Simulation summary

With DFT (PBEsol), we obtain for epsilon-FeSi (P213) (at 8 GPa) a cell volume per atom of 10.4 Å³/atom.